Computed values

## CH₂(a) → CH(a) + H(a) on the Rh(111) facet
harmonic transition-state theory on RPBE//rev-vdW-DF2 results
log10 of the forward rate constant in s⁻¹ (200 °C): 12.7
log10 of the forward rate constant in s⁻¹ (300 °C): 12.8
log10 of the forward rate constant in s⁻¹ (400 °C): 12.8
log10 of the backward rate constant in s⁻¹ (300 °C, per site at unit coverages): 7.8

## 3C-silicon carbide (space group F-43m, no. 216), Liᵢ, in the most stable geometry along its diffusion pathway
DFT-r2SCAN results
remark: not checked against measurements
relaxation volume (charge +1, Fermi level at the valence band top): 4.9 Å³
relaxation volume (charge +1, Fermi level at the conduction band bottom): 4.5 Å³

## Si2N2O (space group Cmc21), C on N's site, in its lowest form at each charge
HSEsol results
remark: not checked against measurements
lowest principal value of the elastic dipole (positive if it expands the crystal) (charge +1, Fermi level at the valence band top): -0.6 eV
middle principal value of the elastic dipole (positive if it expands the crystal) (charge +1, Fermi level at the valence band top): 1.0 eV
highest principal value of the elastic dipole (positive if it expands the crystal) (charge +1, Fermi level at the valence band top): 5.3 eV

## an O vacancy with added S near the interface of amorphous Al2O3 on amorphous InGaZn4O7, 0.1 Å into the amorphous Al2O3 from interface 1
HISS results
remark: one site in one model; a metastable level in HSE06; includes a wider rearrangement of the stack; the same calculation in HSE06 missed its lab check
transition level above valence band of amorphous InGaZn4O7 (+1/0): 1.23 eV

## non-crystalline InGaZnO₄, Ga atom (bonded to 4 O; 3.72 Å from the defect) at interstitial H (charge -1; as H on metal; nearest metals Zn at 1.6 Å, Zn at 1.8 Å, In at 2.7 Å, In at 2.7 Å and Zn at 3.2 Å)
DFT-r2SCAN results
remark: such values missed their lab check; a learned potential made the glass; usually not the lowest form at this charge; includes a lasting rearrangement of the glass
quadrupole coupling C_Q of ⁷¹Ga: -16.8 MHz
field-gradient asymmetry η: 0.72

## ZnEt2 adsorbed on hydroxylated monoclinic HfO2(001), with 7.6 bridging OH per nm², adsorbed as the whole molecule, 0.95 per square nanometre
ωB97M-V//r2SCAN+rVV10 results
remark: not checked against measurements
adsorption energy (negative if bound): -1.22 eV

## Cl on O's site in amorphous In-Ga-Zn oxide (In:Ga:Zn = 1:4:1), at an O site originally bonded to Ga at 1.88 Å, Ga at 1.89 Å, Ga at 2.00 Å
DFT-HSE06 results
remark: a learned potential made the glass; not checked against measurements; one site in one model; may include the glass's own relaxation; the ion has left its site, so it's more like an interstitial near a neutral vacancy; includes a lasting rearrangement of the glass
transition level below conduction band (+1/-1): -0.21 eV

## amorphous Ta2O5, one Ar atom, at one cell's bottleneck, in a ring of 5 Ta and 5 O atoms, centred 1.35 Å from the nearest atom of the undisturbed glass, closest contact Ar to O 2.48 Å
rev-vdW-DF2 on r2SCAN+rVV10 geometries results
remark: not checked against measurements; a learned potential made the glass; bonds of the glass change
barrier to permeation (highest point of the easiest path through the glass, relative to the free gas): 3.52 eV
barrier to diffusion (highest point of the easiest path through the glass, relative to the lowest site): 3.79 eV

## clean NiSi(010) slab (Miller indices referred to the Pnma cell with b shortest), C atom (bonded to 2 C and O, and to Ni of the surface) of intact adsorbed acetylacetone (enol), coverage 0.89 × 10¹⁴ cm⁻²
r2SCAN on r2SCAN+rVV10 geometries results
remark: the thin slab distorts; the surface is metastable, as it has a lower form
Bader charge of C (ground state): 0.39 e
Bader charge of C (with the core hole, counting its charge): -0.64 e
adsorbate's gain of Bader electrons with the core hole (which overstates the charge transfer): 0.80

## gas-phase dissociative electron attachment e⁻ + InCl2(NHtBu) → InCl(NHtBu) + Cl⁻
B2GP-PLYP-D3(BJ)//ωB97X-D3(BJ) results
remark: not checked against measurements
thermochemical threshold energy at 0 K: 0.29 eV

## amorphous In-Ga-Zn oxide (In:Ga:Zn = 1:1:2), O atom (bonded to 1 Ga and 2 Zn; 2.59 Å from the defect) at interstitial H (charge -1; as H on metal; nearest metals Ga at 1.6 Å, Ga at 2.4 Å, In at 2.4 Å, Zn at 2.5 Å and Zn at 3.2 Å)
DFT-r2SCAN results
remark: such values missed their lab check; a learned potential made the glass; usually not the lowest form at this charge
quadrupole coupling C_Q of ¹⁷O: 3.71 MHz
field-gradient asymmetry η: 0.66

## CH₂N(a) → HCN(a) + H(a) on the Ru(10-15) facet
rev-vdW-DF2 results
remark: this method missed its lab check
activation barrier from the adsorbed reactant: 0.25 eV

## hexagonal YPdAl, crystal structure from r2SCAN
DFT-r2SCAN results
ballistic conductance per area (across the (0001) plane): 0.727 ×10¹⁵ S/m²
ballistic conductance per area (across the (10-10) plane): 0.413 ×10¹⁵ S/m²
ballistic conductance per area (across the (11-20) plane): 0.417 ×10¹⁵ S/m²
ballistic conductance per area (across the (10-11) plane): 0.696 ×10¹⁵ S/m²

## germanium solute at the Σ5 (310)[001] coincidence-site-lattice symmetric tilt boundary in bcc molybdenum, areal solute density 1/0.78 nm⁻²
DFT-PBEsol results
remark: the same calculation in r2SCAN missed its lab check
segregation energy from a substitutional site in bulk Mo (negative if bound) (most stable site): -0.54 eV

## CuAl2 (space group I4/mcm), interstitial Br, most stable site, Br next to 4 Al and 4 Cu, host Al displaced off the lattice sites, Br taken from Br2 gas
RPBE on rescaled r2SCAN geometries results
remark: not checked against measurements; the small cell strains the interstitial, raising its energy
solution energy (without zero-point energy): 2.47 eV
solution energy (with zero-point energy from r2SCAN): 2.49 eV

## F⁻ + SF₃⁺ ion-pair channel of gas-phase SF₄ under electron impact
r2SCAN-D4//ωB97X-D3(BJ) results
remark: not checked against measurements
thermochemical threshold energy at 0 K: 9.18 eV

## dissociation of adsorbed AlFI₃ into adsorbed AlFI₂ and an adsorbed I atom on Al-terminated γ-TiAl(110)
harmonic transition-state theory on RPBE//rev-vdW-DF2 results
log10 of the forward rate constant in s⁻¹ (200 °C): 6.1
log10 of the forward rate constant in s⁻¹ (300 °C): 7.2
log10 of the forward rate constant in s⁻¹ (400 °C): 8.0
log10 of the backward rate constant in s⁻¹ (300 °C, per site at unit coverages): 2.9

## ScAl (space group Pm-3m)
DFT-r2SCAN results
remark: not checked against measurements
Schottky defect formation energy per formula unit (defects far apart): 1.68 eV
antisite pair formation energy (defects far apart): 1.95 eV
Sc Frenkel pair formation energy (defects far apart): 4.96 eV
Al Frenkel pair formation energy (defects far apart): 4.24 eV

## amorphous InGaO_x (In/Ga = 3/1), O atom (bonded to 2 In and 1 Ga; 2.76 Å from the defect) at interstitial H (charge -1; as H on metal; nearest metals In at 1.9 Å, In at 2.0 Å, In at 3.2 Å, In at 3.4 Å and In at 3.5 Å)
DFT-r2SCAN results
remark: such values missed their lab check; a learned potential made the glass; usually not the lowest form at this charge
quadrupole coupling C_Q of ¹⁷O: 6.08 MHz
field-gradient asymmetry η: 0.14

## gas-phase dissociation Co(acac)3⁻ → Co(acac)2 + acac⁻, acac: acetylacetonato
ωB97M-V//ωB97X-D3(BJ) results
remark: not checked against measurements
dissociation energy at 0 K: 1.30 eV

## gaseous Zr(C9H16NO2)2(NEt2)2 (C9H16NO2 has SMILES COCCCN=C(C)C=C(C)[O-]), from the crystal with space group C2/c, 2 formula units per primitive cell
rev-vdW-DF2 results
dipole moment: 3.20 D
mean Zr-O bond length: 2.097 Å
mean Zr-N bond length: 2.243 Å

## gas-phase reaction HfCpCl3 + SiH(OSiH3)3 → HfHCl3 + Si(OSiH3)3(cyclo[CHCHCHCHCH]), second reactant: a molecular model of a hydride; surface modeled: silica
ωB97X-D3(BJ) results
remark: another of the model's groups binds in the highest saddle, which may lie too low
activation entropy at 298 K and 1 bar (from separated reactants, singlet path): -225.0 J/(mol K)
zero-point contribution to the activation enthalpy (from separated reactants, singlet path): 2.5 kJ/mol

## the gas-phase reaction ZrCl4(OH2) → ZrCl4 + H2O
PBE0-D3(BJ) results
Zr-O distance to the leaving ligand in the reactant: 2.374 Å
total Wiberg-Mayer bond order to the leaving ligand: 0.26
relaxed force constant of the bond that breaks: 59 N/m
Bader charge on the leaving ligand in the reactant: 0.04 e
electronic dissociation energy to unrelaxed fragments: 91 kJ/mol

## BaCu8P4 (space group I4/m), r2SCAN structure
r2SCAN + spin-orbit coupling results
mean Fermi velocity: 4.89 ×10⁵ m/s